Compound & Symmetry & Theory & Magnetic moment [μB per atom] \\
\hline
Ba$_{6}$IrGa$_{2}$ & No. 189 & r2SCAN & 0.00 \\